Calculated properties

Crystal; Symmetry; System; Theory; Result
beta-bismuth tetratitanate; -; -0.5% strain applied along the [010] axis; DFT-HSE06; "longest distance from Ti to its first shell of neighbours 2.281 Å; mean transverse strain 0.207 %"
TiRh5; Cmmm; +1% uniaxial strain along [001]; DFT-r2SCAN; "longest distance from Ti to its first shell of neighbours 2.720 Å; mean transverse strain -0.324 %"
MoReS₆Ti; #8; at 3 gigapascals; r2SCAN+D3(BJ); "longest distance from Ti to its first shell of neighbours 2.429 Å; change in volume -5.313 %"
TeTi₅; #65; -; DFT-PBEsol; longest distance from Ti to its first shell of neighbours 3.011 Å
NiPdTi₅V; #25; biaxial ε∥ = +4.5%, (100) plane; DFT-r2SCAN; "longest distance from Ti to its first shell of neighbours 3.168 Å; strain normal to the (100) plane -3.751 %"
GeNiTi; #62; biaxial ε∥ = -1.5%, (001) plane; DFT-r2SCAN; "longest distance from Ti to its first shell of neighbours 2.971 Å; strain normal to the (001) plane 1.161 %"
TiSnS3Se; Pm; at 4 GPa; rVV10; "longest distance from Ti to its first shell of neighbours 2.625 Å; change in volume -8.311 %"
Ti2NbV2Fe; C2/m; -3% biaxial strain in the (100) plane; DFT-r2SCAN; "longest distance from Ti to its first shell of neighbours 3.132 Å; strain normal to the (100) plane 3.192 %"
FeB-type titanium monosilicide; #62; biaxial ε∥ = +1%, (001) plane; DFT-r2SCAN; "longest distance from Ti to its first shell of neighbours 2.760 Å; strain normal to the (001) plane -0.495 %"
TiCu3; Pmmn; -1% uniaxial strain along [010]; DFT-r2SCAN; "longest distance from Ti to its first shell of neighbours 2.666 Å; mean transverse strain 0.354 %"
CrTi₂; #63; +2.4% strain applied along the [010] axis; DFT-r2SCAN; "longest distance from Ti to its first shell of neighbours 3.053 Å; mean transverse strain -0.795 %"
HfMn₃Ti₂V₆; #71; biaxial ε∥ = -1.2%, (001) plane; DFT-r2SCAN; "longest distance from Ti to its first shell of neighbours 3.024 Å; strain normal to the (001) plane 0.928 %"